Task: estimate the r²SCAN+rVV10 shifted to the HSE06 gap result for monoclinic strontium lead iodide (SrPb₂I₆) (C2/m).
Answer: onset of direct absorption at 1 per μm 3.50 eV, theoretical onset above band gap 0.09 eV, onset of direct absorption at 10 per μm 4.03 eV, direct absorption at 589 nm 0.00 per μm and efficiency of an ideal solar cell 0.5 μm thick by direct absorption 1.2 %

Q: What does r2SCAN give for tetragonal ordered Ta₀.₈Nb₀.₂W (P4/mmm)?
A: The energy of formation is -0.1 eV per atom.

Q: What does r2SCAN give for orthorhombic lanthanum rhodium germanide (LaRhGe₂) (Cmcm)?
A: The colour CIELAB (L*) is 73, the colour CIELAB (a*) is 0.00, the colour CIELAB (b*) is 5 and the colour CIELAB (C*) is 5.

Task: estimate the r²SCAN+rVV10 result for triclinic silver niobium sulfide (AgNbS₃) (P1̄).
Answer: gap slope with pressure -64.6 meV/GPa, theoretical gap slope with log volume 2.30 eV, theoretical least direct gap slope with log volume 1.24 eV and hydrostatic bulk modulus 35.6 GPa